DFT results

[r2SCAN + spin-orbit coupling] Fe5IrSi2 [P-4m2]: orbital moments (spins along c, Ir) = -0.008 μB
[r2SCAN + spin-orbit coupling] KCrGeS3 [P2_1/m]: orbital moments (spins along [1 0 0.99], Cr) = -0.017 μB, orbital moments (spins along b, Cr) = -0.017 μB
[r2SCAN + spin-orbit coupling] Y2Fe15Co2 [R-3m]: orbital moments (spins along c, Y) = -0.008 μB, orbital moments (spins along a, Y) = -0.007 μB
[r2SCAN + spin-orbit coupling] TiFeCoGe [F-43m]: orbital moments (spins along c, Fe) = 0.023 μB, orbital moments (spins along a, Fe) = 0.026 μB
[r2SCAN + spin-orbit coupling] MnFeP2 [Pmc2_1]: orbital moments (spins along a, Mn) = 0.023 μB, orbital moments (spins along a, Fe) = 0.027 μB, orbital moments (spins along c, Mn) = 0.014 μB, orbital moments (spins along c, Fe) = 0.021 μB
[r2SCAN + spin-orbit coupling] EuMg3SiN4 [I41/a]: orbital moments (spins along c, Eu) = -0.026 μB, orbital moments (spins along a, Eu) = -0.046 μB
[r2SCAN + spin-orbit coupling] ThCo9Si2 [I4_1/amd]: orbital moments (spins along c, Th) = -0.026 μB, orbital moments (spins along a, Th) = -0.025 μB
[r2SCAN + spin-orbit coupling] LaCrRuP2 [I-4m2]: orbital moments (spins along c, Cr) = 0.007 μB, orbital moments (spins along c, Ru) = 0.007 μB, orbital moments (spins along a, Cr) = 0.008 μB
[r2SCAN + spin-orbit coupling] Mn6NiPt [P4/mmm]: orbital moments (spins along a, Pt) = 0.026 μB
[r2SCAN + spin-orbit coupling] Tl2MnGeTe4 [I-42m]: orbital moments (spins along a, Mn) = 0.030 μB, orbital moments (spins along [0 1 0.07], Mn) = 0.030 μB
[r2SCAN + spin-orbit coupling] Co2AlB2 [P4/mbm]: orbital moments (spins along c, B) = 0.002 μB, orbital moments (spins along [110], Co) = 0.012 μB, orbital moments (spins along [110], B) = 0.003 μB
[r2SCAN + spin-orbit coupling] FeCo6 [R-3]: orbital moments (spins along c, Fe) = 0.051 μB, orbital moments (spins along a, Fe) = 0.052 μB
[r2SCAN + spin-orbit coupling] Fe2IrB [Cmcm]: orbital moments (spins along c, Fe) = 0.070 μB, orbital moments (spins along c, Ir) = 0.064 μB, orbital moments (spins along b, Fe) = 0.066 μB, orbital moments (spins along b, Ir) = 0.062 μB
[r2SCAN + spin-orbit coupling] Fe6Zn2Al [C2/m]: orbital moments (spins along b, Al) = -0.003 μB, orbital moments (spins along [1 0 0.45], Al) = -0.001 μB
[r2SCAN + spin-orbit coupling] TiVP2 [P-3m1]: orbital moments (spins along [−0.30 −0.59 1], V) = -0.024 μB, orbital moments (spins along [0.50 1 0.14], V) = -0.018 μB
[r2SCAN + spin-orbit coupling] VFeRuGe [F-43m]: orbital moments (spins along c, Fe) = 0.037 μB, orbital moments (spins along c, Ru) = 0.006 μB, orbital moments (spins along a, Fe) = 0.037 μB
[r2SCAN + spin-orbit coupling] CaMn2Ge2 [I4/mmm]: orbital moments (spins along c, Mn) = 0.014 μB, orbital moments (spins along a, Mn) = 0.013 μB
[r2SCAN + spin-orbit coupling] V6MoCr [Cmmm]: orbital moments (spins along a, Cr) = -0.015 μB, orbital moments (spins along b, Cr) = -0.011 μB
[r2SCAN + spin-orbit coupling] MnPtCuZn [F-43m]: orbital moments (spins along [1 −1 1], Mn) = 0.014 μB, orbital moments (spins along [1 −1 1], Pt) = 0.022 μB, orbital moments (spins along [110], Mn) = 0.024 μB
[r2SCAN + spin-orbit coupling] Y2Co3Al [R-3m]: orbital moments (spins along c, Y) = -0.005 μB, orbital moments (spins along a, Y) = -0.015 μB
[r2SCAN + spin-orbit coupling] LaFeO2(O2) [P-1]: orbital moments (spins along [0.34 1 0.10], Fe) = 0.007 μB, orbital moments (spins along [−0.39 −0.37 1], Fe) = 0.055 μB
[r2SCAN + spin-orbit coupling] Fe3Co2Ir [Cmmm]: orbital moments (spins along a, Ir) = 0.117 μB, orbital moments (spins along c, Ir) = 0.118 μB
[r2SCAN + spin-orbit coupling] CaFe2Ga3 [Cmcm]: orbital moments (spins along a, Fe) = 0.056 μB, orbital moments (spins along c, Fe) = 0.064 μB
[r2SCAN + spin-orbit coupling] YNb2Fe9 [R-3m]: orbital moments (spins along c, Y) = -0.005 μB, orbital moments (spins along a, Y) = -0.004 μB
[r2SCAN + spin-orbit coupling] MnN2S2 [P-1]: orbital moments (spins along [1 −0.01 0], Mn) = 0.003 μB, orbital moments (spins along [0.02 1 −0.01], Mn) = 0.003 μB
[r2SCAN + spin-orbit coupling] MnGaSe3 [Cmc2_1]: orbital moments (spins along c, Mn) = 0.024 μB, orbital moments (spins along b, Mn) = 0.017 μB
[r2SCAN + spin-orbit coupling] Fr2LiMnH6 [P-3m1]: orbital moments (spins along [0.03 0.06 1], Mn) = -0.021 μB, orbital moments (spins along a, Mn) = 0.003 μB
[r2SCAN + spin-orbit coupling] Sc2Hf2Co3 [R-3m]: orbital moments (spins along c, Sc) = -0.013 μB, orbital moments (spins along c, Hf) = -0.001 μB, orbital moments (spins along a, Sc) = -0.007 μB
[r2SCAN + spin-orbit coupling] Mo2CoIr5 [Amm2]: orbital moments (spins along b, Co) = 0.051 μB, orbital moments (spins along a, Co) = 0.060 μB
[r2SCAN + spin-orbit coupling] VCoPt2 [P4/mmm]: orbital moments (spins along c, V) = -0.020 μB, orbital moments (spins along a, V) = -0.005 μB, orbital moments (spins along a, Co) = 0.054 μB, orbital moments (spins along a, Pt) = 0.046 μB
[r2SCAN + spin-orbit coupling] orthorhombic YFeO3 [Pnma]: orbital moments (spins along c, Fe) = 0.017 μB, orbital moments (spins along b, Fe) = 0.017 μB
[r2SCAN + spin-orbit coupling] MoPt6Zn [P4/mmm]: orbital moments (spins along c, Mo) = 0.031 μB, orbital moments (spins along a, Mo) = 0.022 μB